DFT results

We ran r²SCAN on a substitutional tungsten impurity at the hafnium site (W_{Hf}) in ferroelectric orthorhombic hafnium dioxide (net spin 0 μB at charge +2 and 1 μB at charge +1) (remark: such barriers missed their lab check, and real ones can be far lower) and found that its classical electron-capture energy barrier from the crossing of the configuration-coordinate curves, initial charge +2 is 0.92 eV, its Eb (Marcus), electron capture, q = +2 is 0.77 eV, its classical h⁺ capture barrier (CCD curve crossing, q_initial = +1) is 0.71 eV and its non-radiative hole-capture barrier by Marcus theory, starting from charge state +1 is 0.63 eV.